First-principles data

Pr<sub>4</sub>CuBr<sub>5</sub> (C2/m, monoclinic); r2SCAN+rVV10; N(E<sub>F</sub>) 0.42 per eV per atom
Na2ScNpTe4 (P2/m); r2SCAN+rVV10; Sc 3d electron count per atom (filled states) 1.6; occupied Sc 3d band center relative to the valence band maximum -2.40 eV; Np 6d electron count per atom (filled states) 2.0; Np 5f electron count per atom (filled states) 4.2; occupied Np 5f band center relative to the valence band maximum -0.56 eV; Te 5s electron count per atom (filled states) 1.7
MgAu5Te (P4/mmm); DFT (r2SCAN); worst-axis ρ<sub>0λ</sub> 13.1 ×10⁻¹⁶ Ω m²
MnIrO<sub>6</sub> (C2, monoclinic); hybrid DFT (HSE06); calculated band gap 1.52 eV
BaLaMnNbO6 (P1); r2SCAN+U shifted to the HSE06 gap; energy at which direct absorption first reaches 1 per micrometre 3.55 eV; calculated onset energy in excess of the band gap E<sub>g</sub> 0.07 eV; energy at which direct absorption first reaches 10 per micrometre 3.78 eV; 589 nm absorption coefficient due to k-conserving transitions 0.00 per μm; η<sub>max</sub> of an ideal 0.5 μm thick solar cell (direct transitions only) 1.0 %
CsPu<sub>2</sub>Cl<sub>8</sub> (P4/mmm, tetragonal); r2SCAN+rVV10; atomic volume 32.3 Å³/atom
Sr<sub>6</sub>As<sub>3</sub>O (Cmc2<sub>1</sub>, orthorhombic); hybrid DFT (HSE06); calculated band gap 0.00 eV
ScPt5Al2 (I4/mmm); DFT (r2SCAN); Bader partial charge averaged over Sc sites 1.73 e; Bader partial charge averaged over Pt sites -1.24 e; Bader partial charge averaged over Al sites 2.24 e